Simulation summary

Task: estimate the PBEsol+D3 result for GaAl<sub>2</sub>InSb<sub>4</sub> [I-4, tetragonal] (remark: doubtful: it includes the strain energy of another functional's geometry).
Answer: energy relative to the composition-weighted average of InAl<sub>3</sub>Sb<sub>4</sub> and InGa<sub>3</sub>Sb<sub>4</sub> in their I-42m forms 2.623 meV/atom